{"formula": "GeSi4C4Sn", "sg": "Imm2, no. 44", "case": "-3% (001) biaxial strain", "xc": "DFT-PBEsol", "volume [Å³ per atom]": 12.5}
{"formula": "BaFe2ZrO6", "sg": "R3, no. 146", "xc": "DFT-PBEsol", "calculated smallest direct gap [eV]": 0.899}
{"formula": "half-Heusler MgPtSb", "xc": "AM05", "density of states within about 0.2 eV of the Fermi level [states/eV per atom]": 0.412, "mean Fermi velocity [10⁵ m/s]": 8.088}
{"formula": "MnZn3P2O9", "sg": "C2/m, no. 12", "xc": "PBE+U", "volume [Å³ per atom]": 11.9}
{"formula": "Y2Sc3AlN6", "sg": "Cm", "xc": "AM05", "remark": "doubtful: the gap is so narrow that the bands may be inverted", "hole mass (harmonic mean over directions) [m_e]": 0.511}
{"formula": "GeSi2", "sg": "P3m1, no. 156", "xc": "GFN1-xTB (tight binding)", "bulk modulus [GPa]": 80}
{"formula": "MgZnNBr", "sg": "R3m", "xc": "PBE+D3(BJ)", "calculated smallest direct gap [eV]": 1.240}
{"formula": "BiSbTe3", "case": "2D sheet, +3% equibiaxial in-plane strain", "xc": "PET-OMAD-S+D3(BJ) (machine-learned potential)", "remark": "without LO-TO splitting", "highest zone-center phonon [cm⁻¹]": 168}
{"formula": "Ga2AlSbAs2", "sg": "Imm2, no. 44", "xc": "PET-OMat-S (machine-learned potential)", "elastic Debye temperature [K]": 298.6}
{"formula": "NaZnP", "sg": "P4/nmm, no. 129", "case": "[001] axis strained uniaxially by +3%", "xc": "DFT (LDA)", "calculated smallest direct gap [eV]": 0.790}
{"formula": "GaB2N2P", "sg": "P3m1, no. 156", "xc": "DFT-r2SCAN", "volume [Å³ per atom]": 9.8}
{"formula": "ZnIn2Se4", "sg": "Fd-3m", "xc": "r2SCAN+D3(BJ)", "remark": "doubtful: it includes the strain energy of another functional's geometry", "energy relative to the I-4 structure [meV/atom]": 30.62}